* free-standing (100) film of 6 cation layers cut from body-centred tetragonal (P42/mnm) GaN, bare slab, Miller indices for a 5.5 × 5.5 × 3.2 Å cell: r2SCAN+rVV10 (remark: the same calculation in HSE06 missed its lab check; the k-mesh can miss a band edge) ionisation energy from the bulk band edge (mean of both faces) 5.94 eV
* free-standing (100) nanosheet of β-Ga₂O₃ (C2/m) containing 6 layers of cations, bare slab, Miller indices for a 12.2 × 3.0 × 5.8 Å cell: r2SCAN+rVV10 (remark: not checked against measurements; the k-mesh can miss a band edge) ionisation energy (mean of both faces) 7.34 eV, electron affinity averaged over both surfaces 4.44 eV, calculated band gap (counting any surface states) 2.9 eV
* vacuum-separated ZrO₂ (111) slab containing 4 cation layers and constructed from the monoclinic structure (space group P21/c), nothing adsorbed on either face: one-shot HSE06 on r2SCAN+rVV10 orbitals and geometries (remark: not checked against measurements; the k-mesh can miss a band edge) ionisation energy (mean of both faces) 7.85 eV, electron affinity averaged over both surfaces 2.39 eV, calculated band gap (counting any surface states) 5.5 eV
* isolated slab of 5 cation layers cleaved from bulk rutile SnO₂ (P42/mnm) along the (100) plane, nothing adsorbed on either face: one-shot HSE06 on r2SCAN+rVV10 orbitals and geometries (remark: not checked against measurements; the k-mesh can miss a band edge) ionisation energy (mean of both faces) 9.16 eV
* vacuum-separated HfO₂ (-111) slab containing 6 cation layers and constructed from the monoclinic structure (space group P21/c), bare, doped with 1 La for Hf and 1 F for O per 44 Å² cell, dopants in the middle layers: one-shot HSE06 on r2SCAN+rVV10 orbitals and geometries (remark: not checked against measurements; the k-mesh can miss a band edge) ionisation potential referenced to the higher of the two faces' vacuum levels 7.57 eV, surface ionization potential on the side where the vacuum level lies lower 7.14 eV, electron affinity of the surface with the higher vacuum level 2.57 eV, electron affinity χ at the face with the lower vacuum level 2.14 eV, calculated band gap (counting any surface states) 5.0 eV
* a free-standing (101) film of 2 cation layers cut from anatase (I41/amd) TiO2, bare: one-shot HSE06 on r2SCAN+rVV10 orbitals and geometries (remark: this method missed its lab check; the k-mesh can miss a band edge) ionisation energy from the bulk band edge (mean of both faces) 8.22 eV
* free-standing (100) slab of polar orthorhombic (Pca21) HfO₂ with 6 cation layers, polar axis c, 1×2 cell, bare, doped with 2 Y for Hf and 1 O vacancy per 51 Å² cell, dopants in the middle layers: one-shot HSE06 on r2SCAN+rVV10 orbitals and geometries (remark: not checked against measurements; the doped film is only metastable; the k-mesh can miss a band edge) ionisation potential referenced to the higher of the two faces' vacuum levels 8.45 eV, surface ionization potential on the side where the vacuum level lies lower 8.02 eV, electron affinity of the surface with the higher vacuum level 3.37 eV, electron affinity χ at the face with the lower vacuum level 2.94 eV, calculated band gap (counting any surface states) 5.1 eV
* freestanding Hf₀.₅Zr₀.₅O₂ membrane with (100) faces and 6 cation layers, derived from the antipolar orthorhombic Pbca polymorph, indices defined for lattice constants 10.0, 5.2, 5.1 Å, hafnium and zirconium occupying alternate planes, double-sided adsorption with 1 H₂O per side in a 27 Å² cell: r2SCAN+rVV10 (remark: the same calculation in HSE06 missed its lab check; sensitive to the arrangement of H; the k-mesh can miss a band edge) ionisation energy from the bulk band edge (mean of both faces) 6.97 eV
* freestanding HfO₂ membrane with (100) faces and 12 cation layers, derived from the antipolar orthorhombic Pbca polymorph, bare slab, Miller indices for a 10.0 × 5.2 × 5.0 Å cell: one-shot HSE06 on r2SCAN+rVV10 orbitals and geometries (remark: not checked against measurements; the k-mesh can miss a band edge) ionisation energy (mean of both faces) 8.19 eV, electron affinity averaged over both surfaces 2.69 eV, calculated band gap (counting any surface states) 5.5 eV
* a free-standing (100) film of 8 cation layers cut from rock salt (Fm-3m) MgO, 2×2 cell, with 2 HCl taken up on each face per 35 Å² cell: r2SCAN+rVV10 (remark: the same calculation in HSE06 missed its lab check; sensitive to the arrangement of H; the k-mesh can miss a band edge) bulk-referenced IP of the surface with the higher vacuum energy 9.74 eV, ionization energy from the bulk VBM at the surface with the lower vacuum level 8.10 eV
* a free-standing (10-11) film of 8 cation layers cut from hexagonal (P-3m1) La2O3, indexed on a 3.9 × 3.9 × 6.1 Å cell, bare: r2SCAN+rVV10 (remark: the same calculation in HSE06 missed its lab check; the k-mesh can miss a band edge) ionisation energy from the bulk band edge (mean of both faces) 2.35 eV
* free-standing (001) slab of polar orthorhombic (Pca21) HfO₂ with 6 cation layers, P along [001], 1×2 supercell, 2 each of OH⁻ on the (+) polar surface and H⁺ on the (−) polar surface, Hf-site doping with 1 Ba plus 1 O vacancy per 52 Å² supercell, Ba in cation layer 1 counted from the (−) surface: one-shot HSE06 on r2SCAN+rVV10 orbitals and geometries (remark: not checked against measurements; sensitive to the arrangement of H; the k-mesh can miss a band edge) ionisation energy E_I on the P+ side 7.61 eV, ionization energy (IE) at the face with negative polarization charge 7.10 eV, electron affinity χ of the positively poled surface 2.00 eV, electron affinity (negative polarization face) 1.50 eV, calculated band gap (counting any surface states) 5.6 eV
* vacuum-separated HfO₂ (-111) slab containing 6 cation layers and constructed from the monoclinic structure (space group P21/c), bare, doped with 1 Ti for Hf per 44 Å² cell, dopants in the middle layers: r2SCAN+rVV10 (remark: not checked against measurements; the k-mesh can miss a band edge) ionisation potential referenced to the higher of the two faces' vacuum levels 6.84 eV, surface ionization potential on the side where the vacuum level lies lower 6.74 eV, electron affinity of the surface with the higher vacuum level 3.95 eV, electron affinity χ at the face with the lower vacuum level 3.85 eV, calculated band gap (counting any surface states) 2.9 eV